Calculations on Nb3Mo2Ru (space group P4/mmm, tetragonal) with PET-OMat-S (machine-learned potential) yield a highest phonon frequency at q = 0 for the cell used in the calculation of 261.2 cm-1. Calculations on CoCu2 (space group P-3m1) with EAM (force field) yield a highest phonon frequency at q = 0 for the cell used in the calculation of 291.9 cm-1. Calculations on SnO2 (space group C2/m) with SevenNet-l3i5 (machine-learned potential) yield a highest phonon frequency at q = 0 for the cell used in the calculation of 702.2 cm-1. With r2SCAN, we obtain for spinel magnesium indium selenide a highest phonon frequency at q = 0 for the cell used in the calculation of 258.4 cm-1. Calculations on SnSi3Ge4 (space group Pm, monoclinic) with PET-OMat-S (machine-learned potential) yield a highest phonon frequency at q = 0 for the cell used in the calculation of 440.4 cm-1 and a mixing energy relative to SnGe and SiGe in the Pmna structure of 31.88 meV per atom. With r2SCAN, we obtain for MnPtBr6 (space group R-3) a highest phonon frequency at q = 0 for the cell used in the calculation of 218.8 cm-1. Calculations on SnPb3 (space group R3m, rhombohedral) with PET-OMat-S (machine-learned potential) yield a highest phonon frequency at q = 0 for the cell used in the calculation of 130.5 cm-1. Calculations on V2Mo3 (space group Fmmm, orthorhombic) with MACE-MPA-0 (machine-learned potential) yield a highest phonon frequency at q = 0 for the cell used in the calculation of 296.2 cm-1. With MACE-MPA-0 (machine-learned potential), we obtain for PbGe2STe2 (space group Cm, monoclinic) a highest phonon frequency at q = 0 for the cell used in the calculation of 213.2 cm-1. Calculations on ZrS2 (zirconium disulphide) (space group C2/m, monoclinic) with r2SCAN+D3(BJ) yield a highest phonon frequency at q = 0 for the cell used in the calculation of 353.9 cm-1. Calculations on SiP (silicon monophosphide) (space group Cm, monoclinic) with rVV10 yield a highest phonon frequency at q = 0 for the cell used in the calculation of 524.7 cm-1. Calculations on CsKGaCl5 (space group Imm2) with BLYP yield a highest phonon frequency at q = 0 for the cell used in the calculation of 315.5 cm-1. Calculations on Cs2ThI4Br2 (space group C2/m, monoclinic) with PBEsol yield a highest phonon frequency at q = 0 for the cell used in the calculation of 192.5 cm-1 and a mixing energy relative to Cs2ThI6 and Cs2ThBr6 in the P-3m1 structure of 1.839 meV per atom. With r2SCAN, we obtain for Ba2H2BrCl3 (space group Pm, monoclinic) a highest phonon frequency at q = 0 for the cell used in the calculation of 4393 cm-1 and a mixing energy relative to BaHBr2 and BaHCl2 in the P2/m structure of 7.182 meV per atom. With PBEsol, we obtain for MgBeSe2 (space group Pmc2_1, orthorhombic) a highest phonon frequency at q = 0 for the cell used in the calculation of 518.4 cm-1 and a mixing energy relative to MgSe and BeSe in the P63mc structure of 51.44 meV per atom. With r2SCAN, we obtain for CaAuP (space group Cmcm, orthorhombic) a highest phonon frequency at q = 0 for the cell used in the calculation of 326.4 cm-1.